| Compound | Symmetry | Case | Method | Remark | Result |
|---|---|---|---|---|---|
| MnAlSbS | #160 | - | PET-OMat-S (machine-learned potential) | not the ground state | elastic stiffness c44 16.38 GPa; polycrystalline Poisson's ratio ν (Hill average) 0.311; polycrystalline longitudinal sound velocity 4.468 km/s; transverse sound velocity vt of the polycrystalline aggregate 2.341 km/s; Debye temperature from elastic constants 263.7 K |
| Cd2ZnSe2Te | #119 | - | DFT-PBEsol | - | bulk elastic modulus 52 GPa |
| ordered La4AsTe2Se0.5S0.5 | #12 | - | DFT-PBEsol | - | bulk elastic modulus 68 GPa |
| URhGa5 intermetallic | #123 | +2.4% uniaxial strain along [100], other dimensions held | MS1 | - | mean density of states in a window of roughly ±0.2 eV centred on EF 0.606 states/eV per atom |
| ordered Sr0.5Ca0.5Ni2F6 | #12 | +1% biaxial strain in the (001) plane | DFT-PBEsol | - | magnetization M 0.4 Bohr magnetons per atom |
| niobium tungsten aluminum carbide (NbW2AlC2) | #194 | - | DFT-HSE06 | doubtful: it includes the strain energy of another functional's geometry | ΔEf -0.2 eV atom⁻¹ |
| lanthanum platinum silicide (LaPtSi2) | #63 | - | DFT-PBEsol | - | calculated density 8.439 g/cc; average nearest-neighbor distance 2.617 Å; a 4.313 Å; b 16.76 Å; unit-cell edge length c 4.248 Å; mean first-shell distance at the Si site 2.437 Å |
| LaYAl2O6 | Imm2 | +0.8% uniaxial strain along [100] | DFT-PBEsol | - | average electron effective mass 0.78 mₑ |
| Hf3AlN | Cmcm | - | DFT-HSE06 | - | volume per atom 17 Å³/atom |
| Rb5AgO2Te | P4/mmm | - | evGW@r²SCAN | - | calculated Eg (direct) 3.307 eV |
| MgIrRhAl intermetallic | #216 | +2% biaxial strain in the (001) plane | PET-OMat-S (machine-learned potential) | - | volume per atom 15 Å³/atom |
| ordered SrSn0.5Ge0.5P2 | #82 | - | DFT-r2SCAN | - | volume per atom 26 Å³/atom |